r2SCAN, from the optical spectrum predicts that tetragonal U₂PtC₂ (uranium platinum carbide) (I4/mmm, #139) has a Drude plasma energy ħω_p of 3.11 eV.
PBEsol, from the optical spectrum predicts that cubic Zr-Cu compound ZrCu₅ (F4̄3m, #216) (wavelength: 633, thickness: 10) has a Drude plasma energy ħω_p of 3.92 eV.
PBEsol, from the optical spectrum gives monoclinic Sc₅S₆ (scandium sulfide) (C2/m, #12) (wavelength: 633, thickness: 10) a Drude plasma energy ħω_p of 4.42 eV.
r2SCAN, from the optical spectrum gives orthorhombic Mn-Co-Ga compound Mn₂CoGa (Imm2, #44) a Drude plasma energy ħω_p of 2.22 eV.
r2SCAN, from the optical spectrum gives tetragonal Y₃Si₂ (yttrium silicide) (P4/mbm, #127) a Drude plasma energy ħω_p of 2.68 eV.
r2SCAN, from the optical spectrum gives Ti6N (P-31m) a Drude plasma energy ħω_p of 2.24 eV.
r2SCAN, from the optical spectrum gives Y3Zr2N4 (P-3m1) a Drude plasma energy ħω_p of 2.84 eV.
r2SCAN+rVV10, from the optical spectrum predicts that Zr4TaC4 (I4/m) has a Drude plasma energy ħω_p of 3.71 eV.
r2SCAN, from the optical spectrum predicts that monoclinic ordered Hf₀.₅Zr₂.₅N₂ (C2/m, #12) has a Drude plasma energy ħω_p of 3.40 eV.
r2SCAN, from the optical spectrum gives tetragonal Zr-Mn-Zn compound Zr₆MnZn₅ (P4/mmm, #123) (wavelength: 555, thickness: 200) a Drude plasma energy ħω_p of 2.29 eV.
PBEsol, from the optical spectrum predicts that L21 ErAu₂In (wavelength: 350, thickness: 10) has a Drude plasma energy ħω_p of 6.52 eV.
r2SCAN+rVV10, from the optical spectrum gives monoclinic Bi₅S₇ (bismuth sulfide) (C2/m, #12) a Drude plasma energy ħω_p of 2.58 eV.